Computed values

Calculations on the band of the O-H stretch of weakly hydrogen-bonded OH bonded to Si (the lower in wavenumber of 2 such; 2 modes per cell) at the reacting site before the step O-H* + SiMe3(NMe2) → O-SiMe3* + HNMe2 on α-cristobalite SiO2(101) with 4.9 single silanols per nm² (1.6 nm² cell) with rev-vdW-DF2 (remark: such values missed their lab check in r2SCAN+rVV10) yield an intensity-weighted mean harmonic frequency of 3539 cm-1.